First-principles data

| Compound | Space group | System | Method | Remark | Result |
|---|---|---|---|---|---|
| LaCuP2 | I-4m2 | - | DFT (LDA) | - | lowest zone-center optical phonon frequency (negative if imaginary) 98.45 cm^-1 |
| hexagonal Ag5Sr | P6/mmm | constrained to the SrMg5 lattice | DFT-r2SCAN | - | density of electronic states g(E) within roughly 0.2 eV on either side of the Fermi level 0.392 states/eV per atom |
| monoclinic AlGa3PSb3 | Cm | - | DFT-PBEsol | - | V/N 26.3 Å3/atom |
| rhombohedral AgAl4LaS8 | R3m | - | DFT-PBEsol | - | bulk elastic modulus 73 GPa |
| orthorhombic Ni3Pd2CrP3 | Amm2 | - | HSEsol | - | density of electronic states g(E) within roughly 0.4 eV on either side of the Fermi level 0.277 states/eV per atom; electron spin polarization in an energy window around E_F -10.09 %; maximum atom-resolved spin moment 2.836 Bohr magnetons; mixing enthalpy with respect to P-62m PdNiP and P-62m CrNiP 11.41 meV atom⁻¹ |
| orthorhombic NdSeF | Cmme | constrained to the NdTeF lattice | DFT-r2SCAN | - | maximum atom-resolved spin moment 2.759 Bohr magnetons |
| trigonal Hf2SSe2Te | P3m1 | - | DFT (LDA) | - | density of electronic states g(E) within roughly 0.2 eV on either side of the Fermi level 0.203 states/eV per atom |
| orthorhombic GeSi5C2 | Pmm2 | uniaxial strain ∥ [100]: +2.4% | HISS | doubtful | calculated smallest valence-to-conduction band gap at the same k-point 0.578 eV |
| PtZn3 | Pmm2 | - | HSE12s | - | V/N 14.5 Å3/atom |
| K2SeI4 | I4/mmm | - | r²SCAN-L | - | calculated bandgap 1.46 eV |
| Ga2AlAs3 | P-3m1 | on the lattice of In2AlAs3 | DFT-r2SCAN | - | average nearest-neighbor distance 2.744 Å; average nearest-neighbor distance at the 6-coordinate Ga site 2.799 Å |
| hexagonal SnLaAg | P6_3/mmc | constrained to the MgLaSn lattice | r²SCAN+SOC | - | density of electronic states g(E) within roughly 0.2 eV on either side of the Fermi level 0.369 states/eV per atom |
| trigonal Pb2PtNi | P-3m1 | - | DFT-PBEsol | - | density of electronic states g(E) within roughly 0.2 eV on either side of the Fermi level 0.480 states/eV per atom; average v_F 7.928 10⁵ m/s; shear modulus (VRH average) 40.21 GPa; isotropic Young's modulus in the Voigt–Reuss–Hill (VRH) scheme 107.4 GPa; stiffness matrix element C11 143.1 GPa; stiffness matrix element C12 86.33 GPa |
| In7P2As2Sb3 | R3m | -2.4% uniaxial strain along [0001] | DFT-HSE06 | - | strain energy 5.227 meV atom⁻¹; uniaxial stress (tension positive) -2.270 GPa |
| BaCaZn2Si2 | P-3m1 | on the lattice of BaCaZn2Ge2 | DFT-r2SCAN | - | lowest zone-center optical phonon frequency (negative if imaginary) 82.75 cm^-1 |
| tetragonal Hg2Cd2SnSe5 | I-4m2 | - | AK13 | - | calculated smallest valence-to-conduction band gap at the same k-point 0.829 eV |